First-principles data

With DD-r2SCANH with spin-orbit coupling, we obtain for CuAlSeS (space group Cc) an excess of the least direct gap over the band gap by DD-r2SCANH of 0.00 eV.
Calculations on Sc$_{5}$SiSe$_{5}$ (space group C2/m) with r2SCAN yield a volume of 22.0 Å³ per atom.
Calculations on VSbO4 (space group I41md) with r2SCAN yield a shear modulus of 111 GPa and a Young's modulus of 284 GPa.
Calculations on Ti$_{2}$Ni (space group Fd-3m) with LDA yield a shear modulus of 42 GPa and a Young's modulus of 115 GPa.
With r2SCAN, we obtain for InSbO$_{2}$ (space group P6$_{3}$/mmc) a formation energy of -1.32 eV per atom.
With r2SCAN, we obtain for Hf$_{2}$Ti$_{3}$Ge$_{4}$ (space group P2$_{1}$/c) a bulk modulus of 145 GPa.
Calculations on chalcopyrite magnesium silicon arsenide with HSE06 yield a formation energy of -0.39 eV per atom.
With r2SCAN+rVV10, we obtain for a (001)-oriented surface of Sr$_{4}$GaSb (space group Pmn2$_{1}$) a surface energy of 0.60 J/m².
Calculations on Rh$_{7}$Ga (space group Fm-3m) with r2SCAN yield a shear modulus of 133 GPa and a Young's modulus of 342 GPa.
Calculations on a (20-21)-oriented surface of Ti$_{2}$AlC MAX phase with r2SCAN yield a surface energy of 2.19 J/m².
Calculations on BeCdGe$_{2}$P$_{4}$ (space group I-4) with a search for surface states (r2SCAN) yield a calculated reach of empty surface states into the gap of 0.00 eV, a calculated reach of filled surface states into the gap of 0.06 eV and a calculated part of the gap that surface states fill of 0.06 eV.
Calculations on MgTiN$_{2}$ (space group R-3m) (start: r²SCAN) with G0W0 from r2SCAN yield a least direct gap by G0W0 from r2SCAN of 2.51 eV and an excess of the least direct gap over the band gap by G0W0 from r2SCAN of 1.18 eV.